Computed values

crystal; space group; system; method; electron work function [eV]
LaCrSb3; Pbcm; (110) surface, ending in Sb over Sb and La; r2SCAN+rVV10; 4.34
CaLaPdAu; Amm2; (011) face, La termination above Au; r2SCAN meta-GGA; 2.36
Ti₃GeN; Cmcm; (010) face, Ge termination above 2 Ti; r2SCAN meta-GGA; 4.81
Pr₆N₃S₄Br; Pnma; (101) face, Pr termination above Pr₂NS₂Br; r2SCAN meta-GGA; 3.92